Calculations on Ge5Te4Se (space group C2/m) with HSE06 + SOC yield a number density of carriers of each sign without doping at room temperature of 6.7e+15 cm⁻³, a number density of carriers of each sign without doping at 600 K of 7.2e+17 cm⁻³ and a number density of carriers of each sign without doping at 900 K of 6.6e+18 cm⁻³.
With r²SCAN, we obtain for Ba3MgPt2O9 (space group P63/mmc) a root-mean-square displacement of Ba along one axis at 0 K of 0.038 Å, a root-mean-square displacement of Mg along one axis at 0 K of 0.050 Å, a root-mean-square displacement of Pt along one axis at 0 K of 0.027 Å and a root-mean-square displacement of O along one axis at 0 K of 0.060 Å.
With r2SCAN+rVV10, we obtain for NaLi2AcBi2 (space group #164) a vibrational free energy at 50 K of 28 meV atom⁻¹, a vibrational free energy at 100 K of 22 meV atom⁻¹, a vibrational free energy at 200 K of -3 meV atom⁻¹, a vibrational free energy at 298 K of -38 meV atom⁻¹, a vibrational free energy at 600 K of -188 meV atom⁻¹ and a vibrational free energy at 1000 K of -447 meV atom⁻¹.
With r2SCAN+rVV10, we obtain for Ga2CrS4 (space group #2) (at 300 kelvin) a frequency below which phonons contribute 50% of κL in 100 nm grains of 84 cm^-1 and a frequency below which phonons contribute 90% of κL in 100 nm grains of 134 cm^-1.